Relaxed structures from a DFT study of MoO2Cl2 adsorbed on Mo(110) precovered with 7.1 CO per nm²

They can include metastable forms and reference structures, such as a clean host or a free molecule. Learned potentials proposed many of the starting structures, and made any amorphous part.

A slab (C8Cl2Mo65O10), relaxed in rev-vdW-DF2 with the first 32 atoms held:
85
Lattice="10.9074 0 0 -3.6358 10.2836 0 0 0 22.5" pbc="T T F"
Mo 0 0 6
Mo 2.727 0 6
Mo 5.454 0 6
Mo 8.181 0 6
Mo -0.909 2.571 6
Mo 1.818 2.571 6
Mo 4.545 2.571 6
Mo 7.272 2.571 6
Mo -1.818 5.142 6
Mo 0.909 5.142 6
Mo 3.636 5.142 6
Mo 6.363 5.142 6
Mo -2.727 7.713 6
Mo 0 7.713 6
Mo 2.727 7.713 6
Mo 5.454 7.713 6
Mo 0.909 1.285 8.226
Mo 3.636 1.285 8.226
Mo 6.363 1.285 8.226
Mo 9.089 1.285 8.226
Mo 0 3.856 8.226
Mo 2.727 3.856 8.226
Mo 5.454 3.856 8.226
Mo 8.181 3.856 8.226
Mo -0.909 6.427 8.226
Mo 1.818 6.427 8.226
Mo 4.545 6.427 8.226
Mo 7.272 6.427 8.226
Mo -1.818 8.998 8.226
Mo 0.909 8.998 8.226
Mo 3.636 8.998 8.226
Mo 6.363 8.998 8.226
Mo 0.003 0.011 10.443
Mo -1.818 5.145 10.406
Mo 0.874 5.114 10.442
Mo 3.641 5.11 10.43
Mo 6.349 5.138 10.439
Mo 5.47 7.723 10.426
Mo 2.763 7.771 10.411
Mo 5.459 0.012 10.485
Mo 8.209 0.004 10.477
Mo -0.896 2.547 10.488
Mo 1.838 2.573 10.487
Mo 4.53 2.576 10.479
Mo 7.246 2.564 10.465
Mo -2.717 7.729 10.478
Mo 0.024 7.717 10.455
Mo -0.923 10.263 10.479
Mo 1.927 6.429 12.473
Mo 6.385 1.252 12.625
Mo 9.077 1.274 12.625
Mo 8.118 3.787 12.624
Mo 4.591 6.423 12.633
Mo -1.807 9.022 12.631
Mo 3.692 1.355 12.709
Mo 0.01 3.921 12.679
Mo 5.394 3.885 12.678
Mo -1.001 6.421 12.666
Mo 7.225 6.362 12.692
Mo 3.612 8.954 12.682
Mo 6.377 8.983 12.748
Mo 0.908 1.322 12.801
Mo 2.722 3.918 12.756
Mo 0.904 8.992 12.776
O -0.552 8.005 14.006
C 4.54 2.423 14.174
C 7.723 2.553 14.2
O -0.548 5.126 14.252
C 5.246 9.72 14.327
C 2.033 0.635 14.392
C 7.351 8.367 14.435
C -0.033 2.042 14.458
C 7.591 5.492 14.503
Mo 0.861 6.505 14.516
C 4.718 6.535 14.676
O 5.005 3.199 14.987
Cl 2.144 8.722 14.964
Cl 2.21 4.578 15.221
O 7.485 2.159 15.291
O 2.325 0.367 15.496
O 7.697 8.258 15.544
O 5.009 9.925 15.461
O -0.372 2.258 15.553
O 7.682 5.247 15.635
O 4.798 6.612 15.824

A slab (C8Cl2Mo65O10), relaxed in rev-vdW-DF2 with the first 32 atoms held:
85
Lattice="10.9074 0 0 -3.6358 10.2836 0 0 0 22.5" pbc="T T F"
Mo 0 0 6
Mo 2.727 0 6
Mo 5.454 0 6
Mo 8.181 0 6
Mo -0.909 2.571 6
Mo 1.818 2.571 6
Mo 4.545 2.571 6
Mo 7.272 2.571 6
Mo -1.818 5.142 6
Mo 0.909 5.142 6
Mo 3.636 5.142 6
Mo 6.363 5.142 6
Mo -2.727 7.713 6
Mo 0 7.713 6
Mo 2.727 7.713 6
Mo 5.454 7.713 6
Mo 0.909 1.285 8.226
Mo 3.636 1.285 8.226
Mo 6.363 1.285 8.226
Mo 9.089 1.285 8.226
Mo 0 3.856 8.226
Mo 2.727 3.856 8.226
Mo 5.454 3.856 8.226
Mo 8.181 3.856 8.226
Mo -0.909 6.427 8.226
Mo 1.818 6.427 8.226
Mo 4.545 6.427 8.226
Mo 7.272 6.427 8.226
Mo -1.818 8.998 8.226
Mo 0.909 8.998 8.226
Mo 3.636 8.998 8.226
Mo 6.363 8.998 8.226
Mo 5.439 0.011 10.419
Mo 1.85 2.627 10.408
Mo 0.917 5.135 10.411
Mo 6.369 5.144 10.449
Mo 2.718 7.748 10.445
Mo -0.893 2.578 10.455
Mo 4.538 2.558 10.477
Mo 7.282 2.607 10.484
Mo -1.817 5.146 10.505
Mo 3.651 5.16 10.499
Mo -2.713 7.716 10.479
Mo -0.005 7.696 10.483
Mo 5.478 7.699 10.48
Mo -0.884 10.257 10.459
Mo 4.531 10.275 10.453
Mo 7.237 10.258 10.451
Mo 1.01 1.249 12.47
Mo -0.905 6.391 12.632
Mo 4.531 6.441 12.608
Mo 3.59 8.961 12.579
Mo 6.242 1.226 12.7
Mo 3.654 1.258 12.669
Mo 8.964 1.281 12.67
Mo -0.054 3.785 12.665
Mo 2.671 3.779 12.656
Mo 8.159 3.825 12.669
Mo 1.785 6.347 12.74
Mo -1.801 8.973 12.741
Mo 0.802 8.972 12.696
Mo 6.348 9.064 12.706
Mo 5.443 3.869 12.785
Mo 7.261 6.46 12.783
O 9.576 2.835 14.021
C 2.917 7.314 14.212
C 1.033 5.339 14.334
C 8.438 5.832 14.347
O 5.622 10.255 14.258
C 6.476 3.163 14.414
C 4.459 4.59 14.412
C 6.295 7.134 14.439
C 6.403 0.378 14.532
Mo -0.063 1.135 14.506
Cl 2.452 2.207 14.743
C 0.433 8.572 14.66
Cl -2.457 9.463 15.205
O 3.195 7.556 15.336
O 0.808 4.971 15.434
O 8.813 5.614 15.441
O 6.855 3.073 15.52
O 4.135 4.819 15.512
O 5.971 7.351 15.539
O 6.476 0.084 15.652
O 0.337 8.352 15.791

A slab (C8Cl2Mo65O10), relaxed in rev-vdW-DF2 with the first 32 atoms held:
85
Lattice="10.9074 0 0 -3.6358 10.2836 0 0 0 22.5" pbc="T T F"
Mo 0 0 6
Mo 2.727 0 6
Mo 5.454 0 6
Mo 8.181 0 6
Mo -0.909 2.571 6
Mo 1.818 2.571 6
Mo 4.545 2.571 6
Mo 7.272 2.571 6
Mo -1.818 5.142 6
Mo 0.909 5.142 6
Mo 3.636 5.142 6
Mo 6.363 5.142 6
Mo -2.727 7.713 6
Mo 0 7.713 6
Mo 2.727 7.713 6
Mo 5.454 7.713 6
Mo 0.909 1.285 8.226
Mo 3.636 1.285 8.226
Mo 6.363 1.285 8.226
Mo 9.089 1.285 8.226
Mo 0 3.856 8.226
Mo 2.727 3.856 8.226
Mo 5.454 3.856 8.226
Mo 8.181 3.856 8.226
Mo -0.909 6.427 8.226
Mo 1.818 6.427 8.226
Mo 4.545 6.427 8.226
Mo 7.272 6.427 8.226
Mo -1.818 8.998 8.226
Mo 0.909 8.998 8.226
Mo 3.636 8.998 8.226
Mo 6.363 8.998 8.226
Mo 2.775 0.009 10.419
Mo 5.461 0.009 10.411
Mo 1.837 2.61 10.443
Mo 0.909 5.146 10.429
Mo 3.634 5.123 10.437
Mo 0.007 7.723 10.416
Mo 7.23 10.23 10.419
Mo 8.177 0.015 10.463
Mo -0.903 2.551 10.467
Mo 4.549 2.558 10.478
Mo 7.289 2.587 10.514
Mo 9.071 5.121 10.489
Mo 6.353 5.151 10.456
Mo 2.733 7.724 10.453
Mo 5.446 7.705 10.483
Mo 8.179 7.698 10.464
Mo 0.97 1.175 12.461
Mo 1.85 6.472 12.607
Mo 3.633 1.227 12.749
Mo 6.38 1.338 12.693
Mo 2.684 3.831 12.692
Mo -0.012 3.933 12.692
Mo 5.406 3.892 12.718
Mo 8.163 3.893 12.688
Mo -0.899 6.415 12.664
Mo 7.282 6.379 12.701
Mo 4.577 6.489 12.693
Mo -1.839 8.899 12.663
Mo 0.875 9 12.695
Mo 3.631 9.059 12.675
Mo 6.359 9.061 12.66
Mo 9.128 1.284 12.792
O 9.544 2.975 14.015
C -2.76 7.891 14.138
O 1.383 3.893 14.276
C 4.827 7.482 14.447
Mo 0.548 2.117 14.519
C 6.545 2.327 14.463
C 4.684 4.499 14.519
C 2.907 9.711 14.479
C -0.716 5.798 14.593
C 2.115 6.619 14.641
C 0.068 8.881 14.558
Cl 9.821 0.236 15.022
O 7.643 7.195 14.998
Cl 2.849 1.514 15.185
O 6.761 2.621 15.576
O 4.426 4.657 15.643
O 4.954 7.75 15.578
O 2.743 9.855 15.624
O -0.721 5.522 15.715
O -0.159 8.786 15.694
O 2.188 6.674 15.788
